{"compound": "BaCo2Si", "space_group": "P63/mmc", "method": "r2SCAN meta-GGA", "total magnetic moment per atom [μ_B/atom]": 0.80}
{"compound": "Fe9Hf2Sc", "space_group": "No. 166", "method": "r2SCAN meta-GGA", "total magnetic moment per atom [μ_B/atom]": 1.46}
{"compound": "Sb2CrO2S3", "space_group": "No. 139", "system": "spins antiparallel between neighbouring (001) planes", "method": "GGA-PBEsol", "total magnetic moment per atom [μ_B/atom]": 0.00}
{"compound": "RuFe3Cd4", "space_group": "P4/mmm", "method": "DFT-LDA", "total magnetic moment per atom [μ_B/atom]": 0.97}